Computed values

beta-NaFeO2-type MgSnN2 (010) (against: water) was studied in DFT (r2SCAN), where its E_vac − E_VBM (semilocal DFT) equals 5.61 eV and its χ (semilocal DFT) equals 3.99 eV.